Task: estimate the MS0 result for RbKNa2S2 in P4mm.
Answer: enthalpy of mixing ΔH_mix from the P4/nmm end members KNaS and RbNaS 4.838 meV atom⁻¹